First-principles data

CaVC₂O₆ (space group R3̄, No. 148); r2SCAN+U; first-neighbor distance r(C–O) 1.29 Å; first-neighbor distance r(V–O) 2.15 Å; first-neighbor distance r(Ca–O) 2.37 Å
Y₂TbRb₃Te₆ (space group C2/m, No. 12); r2SCAN+rVV10 shifted to the HSE06 gap; zero-frequency electronic refractive index 2.45; high-frequency relative permittivity 6.02; real refractive index (589 nm) 2.73; Δn (long-wavelength limit) 0.142; refractive-index anisotropy at 589 nm 0.253; E_onset (direct absorption, α = 1/μm) 2.93 eV
Lu₃GdS₆ (space group P2₁/m, No. 11); r²SCAN; NV (300 K) 2.2e+19 per cm³; VB1–VB2 splitting in the spin channel of the VBM 0.32 eV; separation of the valence-band edges of the two spin channels 0.01 eV
PbK₆O₅ (space group I4mm, No. 107); HSE06; calculated Eg 2.78 eV
GaPt₃ (space group I4/mcm, No. 140); r²SCAN; Pt 5d projected DOS at the Fermi level (states/eV per Pt atom) 0.63; Ga 4s projected DOS at the Fermi level (states/eV per Ga atom) 0.077; Ga 4p projected DOS at the Fermi level (states/eV per Ga atom) 0.070
Ru₅NiHf₆ (space group Immm, No. 71); r²SCAN; average atomic basin volume of hafnium from Bader analysis 13.1 Å^3; average atomic basin volume of nickel from Bader analysis 16.4 Å^3; average atomic basin volume of ruthenium from Bader analysis 21.2 Å^3
Ag3AlF6 (space group C2/m); r²SCAN; Bader partial charge averaged over Ag sites 0.78 e; Bader partial charge averaged over Al sites 2.63 e; Bader partial charge averaged over F sites -0.83 e
ZnCoTa₄ (space group P4/mcc, No. 124); r²SCAN; size of the Co NMR quadrupolar coupling CQ 13.3 MHz; highest-frequency Co NQR line 2.85 MHz; Zn-site Vzz 2.23 ×10²¹ V/m²; asymmetry parameter of the electric field gradient at Zn 0.00; size of the Zn NMR quadrupolar coupling CQ 6.57 MHz; highest-frequency Zn NQR line 1.97 MHz